Computed values

We ran DFT-HSE06 on the Li-O pair (LiAl–ON) in wurtzite aluminum nitride (charge 0, spin 1/2, about Cs symmetry, nucleus: Li with 3 N at 1.92 to 2.35 Å and 1 O at 2.03 Å, part of the defect, 2.35 Å from the atom with the most spin) and found that its smallest-magnitude principal value of the ⁷Li hyperfine tensor is -2.70 MHz, its ⁷Li principal hyperfine coupling constant of intermediate magnitude is -10.6 MHz and its ⁷Li A-tensor eigenvalue with the largest absolute value is -11.0 MHz.
We ran DFT-HSE06 on the Fe-Li pair (FeGa–LiGa) in wurtzite gallium(III) nitride (charge -1, spin 3, about Cs symmetry, nucleus: Li with 3 N at 1.96 to 2.00 Å, part of the defect, 3.21 Å from the atom with the most spin) (remark: a state with opposed spins is lower; not HSE06's ground state) and found that its smallest-magnitude principal value of the ⁷Li hyperfine tensor is 0.08 MHz, its ⁷Li principal hyperfine coupling constant of intermediate magnitude is 1.14 MHz and its ⁷Li A-tensor eigenvalue with the largest absolute value is -1.40 MHz.